With AM05, we obtain for a Co1 Cu2 Pt1(100) slab (space group I4/mmm) (thickness t = 3.6 Å) a DOS within ~0.2 eV of E_F of 1.742 states/eV per atom, a spin polarization around the Fermi energy of -81.04 % and a largest single-site spin moment (m_max) of 2.026 μ_B. Calculations on the neutral Va(Al) defect in Al1 S3 Y4 (space group Cmmm) (relative to the pure elements, supercell of 32 atoms) with SOGGA (remark: doubtful: it includes the strain energy of another functional's geometry) yield a defect formation energy of 0.69 eV. With MN12-SX, we obtain for the neutral S(Te) defect (site 1 of 2) in S1 Te1 (space group P2_12_12_1) (32-site supercell) a calculated widest band gap in the vicinity of the Fermi level of 1.664 eV and a calculated HOMO-LUMO gap of 1.664 eV. With r2SCAN, we obtain for a rutile-type palladium difluoride(001) slab (thickness t = 3.5 Å) an E_surf of 0.63 J/m².